Computed values

TaS2, sheet by PBEsol => lowest optical phonon frequency at Γ (imaginary shown as negative) 226.7 1/cm
Co2PtPd (space group Cmmm) by EAM (force field) => lowest optical phonon frequency at Γ (imaginary shown as negative) 58.66 1/cm
tetragonal CsO2 (space group I4/mmm) by LDA => lowest optical phonon frequency at Γ (imaginary shown as negative) 161.5 1/cm
orthorhombic GeSi₄C₄Sn (space group Imm2) by MACE-MPA-0 (machine-learned potential) => lowest optical phonon frequency at Γ (imaginary shown as negative) 93.90 1/cm
rhombohedral Sb₂S₃ (space group R3̄m) by PBE+D3(BJ) => lowest optical phonon frequency at Γ (imaginary shown as negative) 56.33 1/cm
TiSiO4 (space group Cmmm) by LDA => lowest optical phonon frequency at Γ (imaginary shown as negative) 115.0 1/cm
tetragonal Sn₂ZrTiO₆ (space group P4/mmm), constrained to the Pb₂ZrTiO₆ lattice by PBEsol => lowest optical phonon frequency at Γ (imaginary shown as negative) -220.3 1/cm
gamma-TiAl (space group P4/mmm), on the lattice of TiGa by PET-OMAD-S (machine-learned potential) => lowest optical phonon frequency at Γ (imaginary shown as negative) 292.1 1/cm